Sc3Zr, (0001)-oriented film, about 8 Å thick, with Lu for the outermost Sc / MGGAC / density of states within about 0.2 eV of the Fermi level 1.296 states/eV per atom
(0 0 1) Sn5As4P surface in #139, 14.2 Å film / r2SCAN+SOC (remark: doubtful) / density of states within about 0.2 eV of the Fermi level 0.363 states/eV per atom
Sr2Sn2Bi in #65 / HISS / density of states within about 0.2 eV of the Fermi level 0.242 states/eV per atom
ZrTiAg, (100)-oriented film, about 9 Å thick, with Hg for the outermost Ag / HSE06 / density of states within about 0.2 eV of the Fermi level 0.538 states/eV per atom / spin polarisation near the Fermi level -7.47 % / largest spin moment on one atom 1.254 μB